shorted Mo(110)/w-Al₀.₆₇Sc₀.₃₃N(0001)/Al(111) stack, listed bottom/film/top, 8 cation planes thick, ordered alloy with zigzag chains of the rarer cation, bcc Mo and fcc Al strained to fit the film, abrupt single-domain model, at the top electrode
functional: RPBE on r2SCAN+rVV10 geometries
remark: the same calculation in r2SCAN+rVV10 missed its lab check; an electrode reconstructed; includes any change in the interface's bonding
ΔφBn on switching P from pointing toward the electrode to pointing away from it: -0.06 eV

gas-phase ion-pair formation e⁻ + SbH2(OtBu) → SbH(OtBu)⁺ + H⁻ + e⁻
functional: B2GP-PLYP-D3(BJ)//ωB97X-D3(BJ)
remark: not checked against measurements
0 K thermochemical threshold energy: 9.43 eV

bare Ru(0001), band of the C-H stretch of CH3 bonded to N (the lower in wavenumber of 2 such; 2 modes per cell) at the reacting site before the step NMe2* → NMe* + CH3* (earlier: NMe2 is adsorbed alone), 1.0 nm² cell
functional: r2SCAN+rVV10
remark: such values missed their lab check in r2SCAN+rVV10
harmonic band position averaged over modes with intensities as weights: 2789 1/cm
anharmonic frequency (Morse estimate): 2624 1/cm
harmonic wavenumber with deuterium substituted for hydrogen: 2029 1/cm

copper (space group Fm3̄m, #225), Ni_Cu + C_i defect complex, 108-site supercell, pair separation 3.13 Å, 3 common host neighbors, C coordinated by 6 Cu
functional: DFT-r2SCAN
shortest carbon-copper distance: 1.91 Å

amorphous oxide with a metal composition of In:Ga:Zn = 2:3:1, Ga atom (bonded to 5 O; 3.90 Å from the defect) at an O vacancy with one H 2.1 Å away (charge -1; as H on metal; the missing O was bonded to 1 In and 2 Ga; the metals nearest to the vacant site are Ga at 1.6 Å, Ga at 1.6 Å, In at 2.3 Å, Ga at 3.5 Å and Ga at 3.8 Å)
functional: DFT-r2SCAN
remark: such values missed their lab check; a learned potential made the glass; metals trap two of the electrons, and in HSE06 such forms are almost never as stable as charge +1
C_Q (e²qQ/h) of ⁷¹Ga: -35.8 MHz
quadrupolar asymmetry: 0.58

amorphous In-La oxide (In:La = 5:1)
functional: DFT-HSE06
remark: a learned potential made the glass; not checked against measurements
average conduction-band electron effective mass: 0.272 m0

Al(CH₃)ClF adsorbate on the Al/Ru-terminated RuAl(110) facet
functional: rev-vdW-DF2
intramolecular Al–Cl bond length of the adsorbed species: 2.27 Å
intramolecular Al–F bond length of the adsorbed species: 1.82 Å

Si2Cl6 adsorbed on Si-terminated Mo3Si(110) precovered with 5.2 I per nm², 1.35 nm² cell
functional: optB88-vdW//rev-vdW-DF2
remark: the same calculation in rev-vdW-DF2 missed its lab check on clean surfaces; it binds differently on the clean surface
ΔΔE_ads vs. clean surface (positive = weaker binding): -0.08 eV

c-silicon, Te_Si–Al_Si complex, spin magnetic moments of 0 and 1 μB in charge states +1 and 0, respectively
functional: DD-r2SCAN
remark: depends on the cell's size
mass-weighted displacement ΔQ between charge states +1 and 0: 0.96 amu^½ Å
maximum atomic displacement between charge states +1 and 0: 0.06 Å

second transition state (TS2) in the mechanism by which HF cleaves the Si–N bond of SiF₃-NHCH₃ (a cluster representing SiCN) in water, 3 further explicit waters, etchant at 1 mol/L, associative path; at this point: 2 H transfers
functional: B3LYP-D4/C-PCM
interatomic distance r(Si-N) for the bond to the departing group: 1.740 Å
abs(ν_imag): 464 1/cm

hydroxylated α-cristobalite SiO₂(101) (single silanols, 4.9 OH/nm²), band of the O-H stretch of hydrogen-bonded OH bonded to Si (one mode per cell) at the reacting site before the step O-HfCl2(OH)* + H2O → O-HfCl(OH)2* + HCl (earlier: HfCl4 binds at O-H and loses Cl as HCl, then H2O replaces the grafted group's Cl with OH, releasing HCl), A_cell = 1.6 nm²
functional: DFT-PBEsol
remark: such values missed their lab check in r2SCAN+rVV10
wave number (harmonic): 3144 1/cm

orthorhombic-phase (100) Hf₀.₅Zr₀.₅O₂ on top of a-SiO₂, O atom (bonded to 1 Si at 1.63 Å, 1 Zr at 2.15 Å and 1 Hf at 2.24 Å; 2.8 Å from the defect's centre; at the interface) at an O vacancy (charge -2; 0.4 Å into the orthorhombic Hf0.5Zr0.5O2 from the interface) in a stack
functional: HSE06 ΔSCF
remark: atoms' shifts narrowly missed their lab check; one small model of the interface; the alloy is an ordered stand-in
O 1s chemical shift relative to the same atom in the absence of the defect: -2.75 eV

ScF₃(100) slab at its fivefold-coordinated site, reaction Sc(NH2)3* → Sc vacancy + Sc(NH2)3(g) at a top Sc atom (originally bonded to 5 F), A = 1.62 nm² per surface cell
functional: RPBE//r2SCAN+rVV10
remark: not checked against measurements; a state may be metastable; includes a rearrangement of the surface; the vacancy's form may be peculiar to r2SCAN+rVV10
energy required for desorption of the etch product: 4.45 eV

β-Si₃N₄(0001) with NH₂ and NH coverages of 6.0 and 6.0 nm⁻², etch step (*N)2(*NH)Ti(NH2) + HF(g) → (*N)2(*NH)TiF + NH3(g) (HF replacing NH2; Ti in place of the reacting Si atom), 1.50 nm² slab model
functional: r2SCAN+rVV10
remark: this method missed its lab check on barriers; a higher saddle may lie on the way; the saddle covers only a later part of the step
activation energy Ea referenced to the path's starting point: 0.02 eV
E(TS) − E(separated reactants): -1.42 eV
maximum energy increase from any state to any later state along the reaction path, counting desorption: 0.27 eV

α-alumina (space group R3̄c, #167), S_O center, S shifted off its lattice site (interstitial-like, adjacent vacancy), net defect charge +4, no phonon scattering by carriers, direction-averaged
functional: HSE06 (partly with r2SCAN force constants) + T-matrix and Boltzmann transport
remark: the same calculation in r2SCAN missed its lab check on dopants that give free carriers; the defect's scattering is probably a little low
defect concentration for a 10% reduction in lattice thermal conductivity at 300 K: 1.4e+19 per cm³
defect concentration for a 50% reduction in lattice thermal conductivity at 300 K: 1.9e+20 per cm³

wurtzite gallium nitride (space group P6₃mc, #186), Ruᵢ center, charge 0, atom: Ga with 3 N at 1.89 to 2.16 Å and 1 Ru at 2.25 Å, 2.2 Å from the defect
functional: PBEsol ΔSCF on r2SCAN geometries
remark: such values missed their lab check, which had only other elements; the ground state's spin is unsure
Ga 2p core-electron binding energy shift (ΔCEBE) relative to the pristine lattice: -0.18 eV

bulk GaN (P63mc) in which tin occupies 6.25% of the nitrogen positions (impurity density 2.7×10²¹ cm⁻³), periodic neutral impurities, r2SCAN lattice of the undoped host, spin-orbit coupling neglected
functional: HSE06 on r2SCAN geometries
remark: not checked against measurements
theoretical mean energy of the lowest majority-spin Sn p level in the gap (above the valence band edge): 1.07 eV
theoretical bottom of the lowest majority-spin Sn p level in the gap (above the valence band edge): 1.06 eV
theoretical top of the lowest majority-spin Sn p level in the gap (above the valence band edge): 1.08 eV
filling of the lowest majority-spin Sn p level in the gap: 100 %
share on Sn of the lowest majority-spin Sn p level in the gap: 38 %

AlAs (F-43m) at a substitutional Si doping level of 3.4×10²⁰ cm⁻³ (As-site dopant fraction x = 1.56%), periodic neutral impurities, r2SCAN lattice of the undoped host, spin-orbit coupling neglected
functional: TASK on r2SCAN geometries
remark: not checked against measurements; its carriers are neither clearly free nor bound; the valence band edge is ill-defined
doping-induced shift of the lowest VBM-derived level: -0.196 eV
spectral weight carried by the lowest component of the split valence band maximum: 28 %
change in energy with doping of the next-to-lowest level arising from valence band edge splitting: 0.145 eV
SW of the 2nd-lowest VBM sublevel: 71 %

2H-molybdenum diselenide, Gd_Mo center
functional: r2SCAN+rVV10
gadolinium Bader net charge at a total defect charge of -2: 1.52 e
gadolinium Bader net charge at a total defect charge of -3: 1.50 e

thermal ALD of TaSi2 on Si-terminated TaSi2(10-12) from TaH3Cp2, then SiH4, then H2, doses: 10 Pa for 2 s then 100 Pa for 10 s then 100 Pa for 10 s, with 5 s purges
functional: a mean-field microkinetic model on rev-vdW-DF2 (worse than guessing on published processes)
remark: this model missed its lab check; the model has no sink for the precursor's carbon, so any that stays limits growth; saturation is unsure, as dense layers rebuild the surface; no growth of TaSi2, with solid SiC favoured; that may be false, as this functional puts deposition too far uphill
net areal density of Si atoms added per cycle at 400 °C: 0.00 atoms/nm²
net areal density of Ta atoms added per cycle at 400 °C: 0.00 atoms/nm²

amorphous oxide with a metal composition of In:Ga:Zn = 2:1:1, O atom (bonded to 3 In and 1 Ga; 2.48 Å from the defect) at an O vacancy with one H 3.4 Å away (charge -1; as H on metal; the missing O was bonded to 3 In and 1 Zn; the metals nearest to the vacant site are Ga at 1.6 Å, In at 1.7 Å, In at 2.4 Å, Zn at 3.0 Å and In at 3.6 Å)
functional: HSE06 on r2SCAN geometries
remark: such values missed their lab check; a learned potential made the glass; metals trap two of the electrons, and in HSE06 such forms are almost never as stable as charge +1
¹⁷O NMR quadrupolar coupling parameter C_Q: 3.63 MHz

hexafluorobutadiene adsorbed on bare hexagonal La2O3(0001), non-dissociative adsorption, θ = 0.83 nm⁻²
functional: r2SCAN+rVV10
remark: at best metastable, as a reacted form is lower in r2SCAN+rVV10
shortest F-La bond length between adsorbate and surface: 2.66 Å
shortest C-La bond length between adsorbate and surface: 2.66 Å
shortest C-O bond length between adsorbate and surface: 1.29 Å
largest change in d(C–C) from the free to the adsorbed molecule: 0.174 Å
largest Δr(C–F) upon adsorption: 0.162 Å

amorphous In-Zn oxide (In:Zn = 5:1), O atom (of a hydroxyl; neighbours Zn at 1.98 Å (which has 4 O), Zn at 2.12 Å (5 O), In at 2.21 Å (6 O); H at 1.026 Å; 1.03 Å from the defect) at interstitial H (charge +1; as a hydroxyl; nearest metals Zn at 2.5 Å, Zn at 2.5 Å, In at 2.7 Å, In at 2.7 Å and In at 2.8 Å)
functional: LAK on r2SCAN geometries
remark: such values missed their lab check; a learned potential made the glass; the sign means little, as η is near 1
¹⁷O NMR quadrupolar coupling parameter C_Q: 3.58 MHz
quadrupolar asymmetry: 0.93

the reactant complex of the gas-phase ligand exchange SiBr4 + AlI3 → SiBr3I + AlBrI2, singlet
functional: ωB97X-D3(BJ)
distance between the Al and Br atoms that become bonded in the reaction: 2.65 Å
Al-Br MBO (bond formed on reaction): 0.41

B1 magnesium oxide, Cᵢ center, uncharged, 2 unpaired e⁻
functional: PBEsol (partly with r2SCAN force constants) + T-matrix
remark: not checked against measurements; leaves out scattering by the defect's spin or reorientation
first (lowest) phonon-scattering resonance frequency, from phase shifts, whether sharp or broad: 4.7 THz

amorphous ternary oxide containing gallium and zinc in a mole ratio of 1 to 5, Zn atom (bonded to 4 O at 1.94 to 2.00 Å) (the 2nd highest in coupling of 3 such), quenched, defect-free, sample ID 7
functional: HSE06 on r2SCAN geometries
remark: such values missed their lab check; a learned potential made the glass
⁶⁷Zn quadrupolar coupling constant C_Q: 9.1 MHz

Si0.5Ge0.5(100)-(2×1), with one H on each dimer atom, then modified (H replaced by Cl: 1.6 per nm²), recoil ejection of Cl from the surface, kick along the outward normal to the Cl atom, which has 1 Cl-Si bond to the surface and is outermost, 1.22 nm² cell at 0 K, one trajectory after a recoil of 4.993 eV
functional: r2SCAN molecular dynamics
change in potential energy ΔU at t = 10.19 fs: 0.87 eV
change in potential energy ΔU at t = 22.5 fs: 2.01 eV
change in potential energy ΔU at t = 35.7 fs: 2.89 eV
change in potential energy ΔU at t = 53.3 fs: 3.69 eV
change in potential energy ΔU at t = 77.5 fs: 3.91 eV

H-terminated 4H-SiC(0001) (one H per surface Si atom), etch step (*C)3Si• + PF5(g) → (*C)3SiF + PF4(g) (the dangling bond taking F from PF5), 0.98 nm² slab model
functional: rev-vdW-DF2//r2SCAN+rVV10
remark: not checked against measurements; on the hexagonally stacked one of this polytype's two terraces
energy of adsorption before reaction (negative = favourable): -0.20 eV
overall reaction energy (isolated reactants to isolated products): -1.13 eV
energy of the adsorbed products relative to the separated reactants: -1.36 eV
energy required to desorb the volatile reaction product: 0.23 eV

O-enriched TiN(001)/monoclinic ZrO₂(010)/TiN(001) heterostructure (O excess of 5.5 nm⁻²), Ti atom (bonded to 1 O at 2.05 Å and 5 N at 2.08 to 2.15 Å; bonded to the added O; 4.2 Å into the electrode from the electrode's other outer plane) at interstitial O (2.4 Å into the electrode from the electrode's outer plane) in a stack
functional: PBEsol ΔSCF on r2SCAN geometries
remark: atoms' shifts narrowly missed their lab check; one small model of the interface; includes a wider rearrangement of the stack; atoms move off their sites
Ti 2p3/2 core-electron binding energy (CEBE) from the Fermi level, with one-line calibration to experiment: 455.56 eV
Ti 2p XPS peak shift on the binding-energy scale, measured from the mean position inside the defect-free electrode: 0.08 eV
Ti 2p core-level shift in the initial-state approximation, relative to the average for atoms inside the electrode in the absence of the defect: 0.10 eV
final-state contribution to the Ti 2p core-level shift relative to the mean line inside the electrode without the defect: -0.02 eV

hydrolysis of the In–O bond in the In₂O₃ cluster model In(OH)F(H₂O)-OIn(OH)₂(H₂O) by H2O in aqueous solution, microsolvated by 3 additional waters, hydrolysis in pure water
functional: B3LYP-D4/C-PCM
remark: this method missed its lab check; the metal has fewer neighbors than in many solids, so may react far more easily than its film; the metal may hold too few waters; ωB97M-V's barriers on metals are below measured ones; forms with a further bridge, which can be much lower, were left out
free energy difference at 25 °C between the two points that fix the ωB97M-V barrier (upper minus lower): 32.2 kJ mol⁻¹

Al(N(CH3)2)3 adsorbed on Al-terminated θ-CuAl2(001) precovered with 21.9 Cu per nm², lateral cell area: 1.83 nm²
functional: rev-vdW-DF2
remark: the surface itself rearranges; the layer has a lower arrangement that the search missed; the layer is metastable
q_Bader(ads): 0.12 e
ΔWF on adsorption: -0.79 eV
highest unscaled harmonic adsorbate frequency ω_max: 3086 1/cm

(101̄4) facet of MgCl₂, ligand transfer Cl* + Ga(CH3)3 → CH3* + GaCl(CH3)2, which hands CH3 to a top Mg atom (originally bonded to 5 Cl), A = 1.56 nm² per surface cell
functional: r2SCAN+rVV10
remark: not checked against measurements
adsorption energy of the reactant in the initial state, negative when bound: -0.85 eV
overall reaction energy, separated reactants to separated products: 1.12 eV